PBEsol on HSE06 geometries gives O on N's site in BN (space group F-43m) (charge 0, spin 1/2, about Td symmetry, nucleus: B with 3 N at 1.53 Å and 1 O at 1.65 Å, with the most spin, mean of 4 alike) (remark: this charge is never the stable one; may not be the lowest state of this charge; not fully relaxed; the cell is far too small for this state) an isotropic hyperfine parameter a for ¹¹B of 2.73 MHz, a ¹¹B anisotropic hyperfine constant b (A∥ = a + 2b) of 2.65 MHz, a boron-11 quadrupole coupling constant (QCC) of 2.05 MHz and a net spin within the atom's Voronoi cell of 0.033 electrons.